DFT results

CH3N on the (321) surface of molybdenum / rev-vdW-DF2 / d_min(N–Mo), adsorbate N to surface Mo: 2.05 Å / adsorbate C–H bond length: 1.10 Å / adsorbate C–N bond length: 1.47 Å
SiMe3(NEt2) adsorbed on bare β-Mo2N(001), coverage 0.69 per nm², intact / r²SCAN+rVV10 (remark: the surface is metastable, as it has a lower form) / d_min(N_ads-Mo_surf): 2.52 Å / d_min(H_ads-Mo_surf): 2.12 Å / largest Δr(Si–N) upon adsorption: 0.082 Å / largest Δr(C–N) upon adsorption: 0.043 Å / largest Δr(C–H) upon adsorption: 0.025 Å
(CH3)3CNH2 adsorbed on Si-terminated Mo3Si(110) / rev-vdW-DF2 / d_min(N–Mo), adsorbate N to surface Mo: 2.36 Å / length of the longest C-C bond within the adsorbed species: 1.54 Å / adsorbate C–N bond length: 1.51 Å